Simulation summary

* OH-terminated α-cristobalite SiO2(101) with 4.9 single Si-OH groups per nm², band of the torsion of OH bonded to Si (one mode per cell) at the reacting site after the step Mg-O-H* + HfCl4 → Mg-O-HfCl3* + HCl (earlier: MgCp2 binds at O-H and loses Cp as CpH, then H2O replaces the grafted group's Cp with OH, releasing CpH), 1.6 nm² cell: rev-vdW-DF2 (remark: not checked against measurements; the product may have lower forms; less sure, as it couples to atoms that were held) infrared intensity (per cell, field normal to the surface) 0.0 km/mol